Calculated properties

Task: estimate the rev-vdW-DF2 result for a neutral Cr-site vacancy (VCr) (site 2 of 2) in Cl3Cr in P3212, no. 153 (periodic cell with 24 atoms).
Answer: calculated HOMO-LUMO energy gap ΔE_HL 0.000 eV

Task: estimate the DFT-LDA result for a neutral P-site vacancy (VP) in KPSn in P63mc, no. 186 (periodic cell with 24 atoms).
Answer: calculated HOMO-LUMO energy gap ΔE_HL 0.000 eV

Q: What does GGA-PBE give for a neutral Sb self-interstitial (Sb_i) in As2Ga5InSb4 in P1, no. 1 (periodic cell with 24 atoms)?
A: The calculated HOMO-LUMO energy gap ΔE_HL is 0.000 eV.

Task: estimate the HSE result for a neutral N interstitial in ScInGaN3 in Imm2 (under -2.4% of biaxial strain in the (001) plane ({001} on the underlying tetragonal axes), 30-atom cell).
Answer: calculated HOMO-LUMO energy gap ΔE_HL 1.645 eV, net spin magnetization integrated over the cell 1 Bohr magnetons and maximum atom-resolved spin moment 0.267 Bohr magnetons

Task: estimate the PBE+D3(BJ) result for a neutral S antisite on the W site (SW) (site 2 of 4) in ordered WS1.25Te0.75 in Pm, no. 6 (periodic cell with 24 atoms).
Answer: calculated HOMO-LUMO energy gap ΔE_HL 0.000 eV and calculated largest E_g near the Fermi energy 0.209 eV

Q: What does r²SCAN give for a neutral Ge-site vacancy (VGe) (site 10 of 13) in Ge13Si in R3m, no. 160 (periodic cell with 42 atoms)?
A: The calculated HOMO-LUMO energy gap ΔE_HL is 0.000 eV.

Task: estimate the GGA-PBE result for a neutral Si-site vacancy (VSi) (site 3 of 4) in ordered Ge0.2Si0.8 in C2/m, no. 12 (periodic cell with 30 atoms) (remark: doubtful: a label or description may not fit the structure that was computed).
Answer: calculated HOMO-LUMO energy gap ΔE_HL 0.000 eV

Task: estimate the r²SCAN result for Pb substituting for In (next to 4 As) in In3PAs2 in I-4m2 (under -1.5% of biaxial strain in the (001) plane, 16.7% Pb).
Answer: calculated HOMO-LUMO energy gap ΔE_HL 0.000 eV

Task: estimate the PBE0 result for a Ga-on-Si substitution (GaSi) in beta-N4Si3 in P63/m, no. 176 (on 1 of 12 sublattice sites).
Answer: calculated HOMO-LUMO energy gap ΔE_HL 0.000 eV

Task: estimate the GGA-PBEsol result for Zn substituting for In (site 2 of 2) in InB2N3 in P3m1 (1 in 8).
Answer: calculated HOMO-LUMO energy gap ΔE_HL 0.000 eV

Q: What does optB88-vdW give for a Se-on-Sb substitution (SeSb) (site 2 of 7) in AlGa4In2Sb7 in R3m, no. 160 (with 4.76% selenium)?
A: The calculated HOMO-LUMO energy gap ΔE_HL is 0.000 eV.

Task: estimate the DFT-LDA result for a P-on-Si substitution (PSi) (next to 4 Si) in Si2Sn in F222, no. 22 (1-in-20 doping, with +1.6% equibiaxial strain parallel to (110)).
Answer: calculated HOMO-LUMO energy gap ΔE_HL 0.000 eV

Task: estimate the GGA-PBEsol result for a B-on-Si substitution (BSi) (site 1 of 2) in Ge3Si2Sn in P3m1, no. 156 (with 25% boron).
Answer: calculated HOMO-LUMO energy gap ΔE_HL 0.000 eV

Q: What does GGA-PBE give for a neutral Sb-site vacancy (VSb) (site 3 of 6) in Ga2InSb3 in P1, no. 1 (periodic cell with 24 atoms)?
A: The calculated HOMO-LUMO energy gap ΔE_HL is 0.000 eV.

Q: What does GGA-PBE give for a Ga-on-Si substitution (GaSi) (site 1 of 10) in GeSi5 in Pm, no. 6 (with 10% gallium)?
A: The calculated HOMO-LUMO energy gap ΔE_HL is 0.000 eV.

Q: What does GGA-PBE give for In7AlN8 in Pm?
A: The calculated HOMO-LUMO energy gap ΔE_HL is 0.000 eV.

Q: What does GGA-PBEsol give for Sb substituting for Ge (next to 3 Ge and 1 Si) in SiGe in Imm2 (under -1% of biaxial strain in the (001) plane ({10-10} on the underlying hexagonal axes), 1 in 16)?
A: The calculated HOMO-LUMO energy gap ΔE_HL is 0.000 eV.

Q: What does GGA-PBE give for a neutral Si-site vacancy (VSi) (site 6 of 9) in ordered Ge0.1Si0.9 in R3m, no. 160 (periodic cell with 40 atoms)?
A: The calculated HOMO-LUMO energy gap ΔE_HL is 0.000 eV.

Q: What does PBE+D3(BJ) give for a neutral single vacancy (VSe) in Se in P3121, no. 152 ((0001)-oriented, in-plane biaxial strain of -0.8%, supercell size 27 atoms)?
A: The calculated HOMO-LUMO energy gap ΔE_HL is 0.000 eV.

Task: estimate the PBE+D3 result for a Ge-on-In substitution (GeIn) in beta-InSe in P63/mmc, no. 194 (on 1 of 16 sublattice sites) (remark: doubtful: the moment doesn't fit the electron count, so bands are partly filled on this k-mesh).
Answer: calculated HOMO-LUMO energy gap ΔE_HL 0.000 eV

Task: estimate the vdW-DF-cx result for neutral F at an interstitial site (F_i) in AsGa3N2 in Cmc21, no. 36 (periodic cell with 36 atoms).
Answer: calculated HOMO-LUMO energy gap ΔE_HL 0.138 eV

Q: What does DFT-LDA give for I substituting for Se (site 1 of 2) in W2S3Se in P3m1 (1 in 6)?
A: The calculated HOMO-LUMO energy gap ΔE_HL is 0.000 eV.

Task: estimate the GGA-PBE result for As substituting for Se (next to 2 Sn and 1 Zr) in ZrSnS2Se2 in Pm (1 in 8).
Answer: calculated HOMO-LUMO energy gap ΔE_HL 0.000 eV

Task: estimate the MS2 result for an Ag-on-Hg substitution (AgHg) (next to 3 Se and 1 Te) in Hg2MgSeTe2 in P3m1, no. 156 (with 25% silver).
Answer: calculated HOMO-LUMO energy gap ΔE_HL 0.000 eV